formula  symmetry  system  theory  remark  result
*HCOOH → *COOH + *H on C6H6*-precovered Mo(110), 1.7 C6H6* nm⁻²  -  slab area 1.75 × 10⁻¹⁴ cm² per cell  rev-vdW-DF2  not checked against measurements  surface reaction energy ΔE, each adsorbate in its own cell -0.50 eV
adsorbate-free Ta (110) facet  -  surface Ta atom (bonded to 10 Ta, and to Ge of the adsorbate; level with the adsorbate-free surface's top heavy atom) beside reacted GeH4 (split into GeH (on Ta) and 3 × H (on Ta)), 0.81 nm⁻² coverage  r2SCAN on r2SCAN+rVV10 geometries  other products may be lower  initial-state Bader charge of Ta (no core hole) 0.05 e; final-state Bader charge of Ta, including the core-hole charge -0.69 e
zircon-type HfSiO4  -  Ti–vacancy complex (Ti_Hf–v_Si), charge -1, spin 1/2, about C2v symmetry, nucleus: O with 1 O at 1.31 Å and 2 Hf at 2.14 to 2.81 Å, with the most spin, mean of 2 alike  HSE06  the sign means little, as η is near 1  quadrupolar coupling constant χ of oxygen-17 -13.9 MHz; η 0.90
Cu  Fm-3m  Ni-P pair (Ni on Cu's site and P on Cu's site), 108-site supercell, 2.29 Å apart, on lattice sites 2.53 Å apart, sharing 4 host neighbours  r2SCAN  this method missed its lab check on indium's pairs in Cu and Ag  binding energy (positive for attraction) 0.152 eV
interstitial H near the orthorhombic Hf0.5Zr0.5O2(100)/amorphous Al2O3 interface  -  z = 5.4 Å into a-Al2O3 (z = 0 at interface 2), nearest bonded atoms 1 O at q = +1 and 2 Al at q = -1  r2SCAN  one site in one model; its depth differs with its charge; the same calculation in HSE06 missed its lab check  Fermi energy, from the orthorhombic Hf0.5Zr0.5O2 VBM, at which charge states +1 and -1 are equally stable 3.12 eV
dissociative electron attachment to gas-phase MoF5(NiPr2) forming NiPr2⁻ and MoF5  -  -  ωB97M-V//ωB97X-D3(BJ)  not checked against measurements  thermodynamic energy threshold E_thr at 0 K 1.06 eV
CoSi2  Fm-3m  brittle cleavage along a (111) sheet of As solutes occupying Si lattice sites, fluorite type, As at 2.05 per nm² (1 per 4 in-plane primitive cells), neutral, cleavage between atomic planes 1.53 Å apart, Si-outermost on each side, As already in the bulk prior to cleaving  r2SCAN  -  q_Bader(As) -0.20 e; nearest As–Co separation 2.302 Å; dilation normal to the plane of the sheet 0.00 Å
C-type Y2O3  -  N replacing O, spin state with total moment 1 μB for defect charge +2 and 0 μB for defect charge +1  r2SCAN + one-dimensional multiphonon theory with HSE06 coupling  one charge is never the lowest (negative U); the spin is unsure; the host also self-traps holes; such values missed their lab check badly, and real capture can be far faster  direct multiphonon hole capture cross-section at 300 K, charge state +1 9.6e-20 cm²
RhAl  Pm-3m  Cr on Rh's site  PBEsol on r2SCAN geometries  not checked against measurements  solution energy of Cr relative to bulk Cr and bulk Rh 2.41 eV
ordered Ga0.25Al0.75P  P-43m  W in an interstitial position, ordered alloy  r2SCAN with HSE06 band edges  a lower state may be missing; a further charge may be stable; a charge may not be stable  maximum stable charge state 3 e
Ge  Fd-3m  ordered alloy with Si substituting for 1 of 16 Ge atoms, electrically neutral F-43m cell of Ge15Si, shear loading along [11-2] on (111), fully relaxed apart from the imposed shear  PBEsol  not checked against measurements; earlier instabilities weren't tested  ideal shear strength (first maximum of the true stress) 4.84 GPa; γ_eng at τ_peak 24.5 %; relative change in ideal shear strength τ_max vs. the pure host 2.3 %
the reaction Cu(hfac)2* + H* → Cu(hfac)* + Hhfac* on Al-terminated θ-CuAl2(001) precovered with 10.9 H per nm²  -  1.83 nm² cell, Hhfac: hexafluoroacetylacetone (enol), hfac: hexafluoroacetylacetonate  harmonic transition-state theory on RPBE//rev-vdW-DF2  the surface itself rearranges; the layer rearranges into a higher form than its reference, and a lower one may exist; it may split as it lands; only an estimate, as no saddle converged; may be too fast, as any rise to the separated fragments isn't counted  log10 of the forward reaction rate per site in s⁻¹ at unit coverages and 200 °C 3.7; log10 of the forward reaction rate per site in s⁻¹ at unit coverages and 300 °C 5.3; log10 of the forward reaction rate per site in s⁻¹ at unit coverages and 400 °C 6.4
α-cristobalite SiO2(101) slab with single (Q3) silanols at a coverage of 4.9 nm⁻²  -  C atom (in a molecule with no bond to the surface; bonded to 3 H and Si; one of 3 alike) of intact adsorbed SiMe3(NH2), 0.61 nm⁻² coverage  r2SCAN ΔSCF on r2SCAN+rVV10 geometries  its lab check passed, but had no case like this  C 1s binding energy (referenced to the vacuum level of the adsorbate-free surface, calibrated to one measured line) 289.74 eV
a-GaZnO (Ga:Zn = 2:1)  -  O atom (bonded to 1 Ga and 2 Zn; 3.18 Å from the defect) at an O vacancy holding two H (charge +2; as one H on metal and a hydroxyl; the missing O was bonded to 2 Ga and 1 Zn; nearest metals Zn at 1.7 Å, Ga at 1.8 Å, Ga at 3.1 Å, Ga at 3.3 Å and Ga at 3.3 Å)  HSE06 on r2SCAN geometries  such values missed their lab check; a learned potential made the glass; includes a lasting rearrangement of the glass  oxygen-17 quadrupolar coupling C_Q -3.70 MHz
ordered Hf0.5Zr0.5O2  P-1  Pt in an interstitial position, ordered alloy  DD-RSH-CAM  a lower state may be missing; spin-orbit coupling matters here, and is left out; less sure for a partly filled d or f shell; this method missed its lab check  (2+/4+) charge transition level above the VBM 1.39 eV; (2+/4+) charge transition level below the CBM 5.14 eV; (0/2+) charge transition level above the VBM 4.19 eV; (0/2+) charge transition level below the CBM 2.34 eV; (2-/0) charge transition level above the VBM 5.09 eV; (2-/0) charge transition level below the CBM 1.43 eV
polar Pca2_1 Hf0.5Zr0.5O2(001) slab between the (110) faces of two molybdenum electrodes shorted together  -  thickness 8 cation planes, ordered alloy, bcc Mo electrodes strained onto the film, abrupt single-domain, P with respect to cubic fluorite, top interface with its first electrode layer replaced by Al  RPBE on r2SCAN+rVV10 geometries  not checked against measurements; an electrode reconstructed; such voltages were far off in lab checks, mostly with the wrong sign  built-in bias from the top-minus-bottom electron barrier difference at zero electric displacement -0.54 V